Compound & Space group & System & Theory & Work function [eV] \\
\hline
Y2TeSe & P4mm & (110) surface, 5.8 Å film & LDA+SOC & 3.45 \\